First-principles data

Task: estimate the r2SCAN on r2SCAN+rVV10 geometries result for the reaction Si-C + HBr → Si-Br + H-C of one molecule with one Si-C bond in hydrogenated amorphous silicon carbonitride (SiCN:H) with 39% H (modelled as Si36N22C28H54) (at one 1.89 Å bond picked for a low transition state, with the attacked Si bonded to 1 H, 2 N and 1 C, and the leaving C to 1 H and 3 Si at angles of 99°, 112° and 124° to the bond) (remark: not checked against measurements; the glass is a bond-switching model).
Answer: encounter complex energy relative to the infinitely separated molecule and glass -0.22 eV

Task: estimate the r2SCAN on r2SCAN+rVV10 geometries result for the reaction Si-CH3 + HF → Si-F + CH4 of one molecule with one Si-CH3 bond in organosilicate glass (SiCOH) with two methyl groups to three Si (modelled as Si27C18O45H54) (at one 1.84 Å bond picked as typical, with the attacked Si bonded to 3 O and 1 C, and the leaving C to 3 H and 1 Si at angles of 110°, 111° and 111° to the bond) (remark: not checked against measurements; the glass is a bond-switching model).
Answer: encounter complex energy relative to the infinitely separated molecule and glass -0.35 eV